DFT results

Re2RbCsN4F4 (C2) | revTPSS (remark: doubtful: it includes the strain energy of another functional's geometry) | energy of mixing from CsReN2F2 and RbReN2F2 in the C2/c structure 2.243 meV/atom